Simulation summary

Cl-terminated (-111) surface of monoclinic HfO2 with 9.2 Cl atoms per nm², reaction Hf* + 4 Cl* + CH3COOH(g) → Hf vacancy + HfCl3(CH3COO)(g) + HCl(g) at a top Hf atom (originally bonded to 4 O and 3 Cl), 1.31 nm² cell by HSE06-D3(BJ)//r2SCAN+rVV10 (remark: r2SCAN+rVV10 missed its lab check on which materials etch; includes the strain of a crowded layer; may include a rearrangement of the surface) => energy change of the overall reaction per etched atom 1.90 eV
HfO2(-111) (monoclinic, fluorinated surface, 18.3 F/nm²), reaction Hf* + 4 F* + 2 SiBr4(g) → Hf vacancy + HfF2Br2(g) + 2 SiFBr3(g) at a top Hf atom (originally bonded to 6 F; already out on the surface, 6.3 Å from its lattice site), in a rebuilt form of the surface, 1.31 nm² cell by HSE06-D3(BJ)//r2SCAN+rVV10 (remark: r2SCAN+rVV10 missed its lab check on which materials etch; the surface has many rebuilt forms, and lower ones may exist; the surface is metastable, as it has a lower form) => energy change of the overall reaction per etched atom 1.87 eV
fluorinated (110)-oriented rutile SnO2 with a surface fluorine concentration of 9.3 atoms nm⁻², reaction Sn* + 4 F* + 3 HCOOH(g) → Sn vacancy + SnF(HCOO)3(g) + 3 HF(g) at a top Sn atom (originally bonded to 5 O and 1 F), 1.29 nm² cell by RPBE//r2SCAN+rVV10 (remark: r2SCAN+rVV10 missed its lab check on which materials etch; sensitive to the slab's thickness) => energy change of the overall reaction per etched atom 2.76 eV
MgF2(110), reaction Mg* + 2 F* + CH3SH(g) → Mg vacancy + MgF(SCH3)(g) + HF(g) at a top Mg atom (originally bonded to 5 F), 1.58 nm² cell by RPBE//r2SCAN+rVV10 (remark: r2SCAN+rVV10 missed its lab check on which materials etch) => energy change of the overall reaction per etched atom 5.03 eV
GaF3 bulk in R-3c, etch reaction GaF3(s) + NMe3(g) → GaF3(NMe3)(g) by rev-vdW-DF2//r2SCAN+rVV10 (remark: only r2SCAN+rVV10 has a lab check's verdict) => energy change of the overall reaction per etched atom 0.42 eV
hexacoordinate site on the (100) face of ScF3, reaction Sc* + 3 F* + NH3(g) → Sc vacancy + ScF3(NH3)(g) at a top Sc atom (originally bonded to 6 F), 1.62 nm² cell by r2SCAN+rVV10 (remark: not checked against measurements; includes a rearrangement of the surface; the vacancy's form may be peculiar to r2SCAN+rVV10) => energy change of the overall reaction per etched atom 3.06 eV
NiF2 bulk in P42/mnm, etch reaction NiF2(s) + 2 CH3OH(g) → Ni(OCH3)2(g) + 2 HF(g) by HSE06-D3(BJ)//r2SCAN+rVV10 (remark: only r2SCAN+rVV10 has a lab check's verdict) => energy change of the overall reaction per etched atom 3.60 eV
bulk CaO in Fm-3m, etch reaction CaO(s) + 2 HCl(g) + 2 CO(g) → CaCl2(CO)2(g) + H2O(g) by RPBE//r2SCAN+rVV10 (remark: only r2SCAN+rVV10 has a lab check's verdict) => energy change of the overall reaction per etched atom -0.49 eV
BaF2 surface with (111) orientation, reaction Ba* + 2 F* + NH3(g) → Ba vacancy + BaF2(NH3)(g) at a top Ba atom (originally bonded to 7 F), 1.48 nm² cell by r2SCAN+rVV10 (remark: not checked against measurements) => energy change of the overall reaction per etched atom 5.29 eV
bulk iron in Im-3m, etch reaction Fe(s) + 2 HCl(g) + 2 pyridine(g) → FeCl2(py)2(g) + H2(g) (py = pyridine) by RPBE//r2SCAN+rVV10 (remark: only r2SCAN+rVV10 has a lab check's verdict) => energy change of the overall reaction per etched atom -1.20 eV
ZnF2 bulk in P42/mnm, etch reaction ZnF2(s) + NMe3(g) → ZnF2(NMe3)(g) by r2SCAN+rVV10 => energy change of the overall reaction per etched atom 1.70 eV
InF3 bulk in R-3c, etch reaction InF3(s) + iPrOH(g) → InF2(OiPr)(g) + HF(g) by RPBE//r2SCAN+rVV10 (remark: only r2SCAN+rVV10 has a lab check's verdict) => energy change of the overall reaction per etched atom 2.22 eV